Computed values

ferroelectric orthorhombic HfO2, Ta_Hf–Zr_Hf complex, charge -1, spin 1, about C1 symmetry, nucleus: Ta with 7 O at 2.12 to 2.30 Å, part of the defect and with the most spin; DFT-HSE06 (remark: transition-metal guests' couplings missed their lab check; the electron may be partly the host's own; the orbital term is left out, and may be large; the isotropic part lacks core polarization; in a test radical the isotropic part was over 25% off the all-electron value); anisotropic hf constant b(¹⁸¹Ta) (defined by A∥ = a + 2b) 15.7 MHz
HfZrO4 (Pc), La on Zr's site next to Ta on Hf's site, polar orthorhombic phase, Hf and Zr in alternate (001) planes, charge -1, spin 1/2, about C1 symmetry, nucleus: Ta with 7 O at 1.93 to 2.30 Å, part of the defect and with the most spin; DFT-HSE06 (remark: transition-metal guests' couplings missed their lab check; the orbital term is left out, and may be large; the isotropic part lacks core polarization; in a test radical the isotropic part was over 25% off the all-electron value); anisotropic hf constant b(¹⁸¹Ta) (defined by A∥ = a + 2b) -73.6 MHz
zincblende GaP, Ta_Ga, charge 0, spin 1, about Td symmetry, nucleus: Ta with 4 P at 2.42 to 2.43 Å, part of the defect and with the most spin; DD-PBE0 on HSE06 geometries (remark: transition-metal guests' couplings missed their lab check; the orbital term is left out, and may be large; the isotropic part lacks core polarization); anisotropic hf constant b(¹⁸¹Ta) (defined by A∥ = a + 2b) 0.00 MHz
monoclinic O2Zr, Ga_Zr–Ta_Zr complex, charge -1, spin 1/2, about C1 symmetry, nucleus: Ta with 7 O at 2.02 to 2.22 Å, part of the defect and with the most spin; DFT-HSE06 (remark: transition-metal guests' couplings missed their lab check; the orbital term is left out, and may be large; the isotropic part lacks core polarization; in a test radical the isotropic part was over 25% off the all-electron value); anisotropic hf constant b(¹⁸¹Ta) (defined by A∥ = a + 2b) 72.6 MHz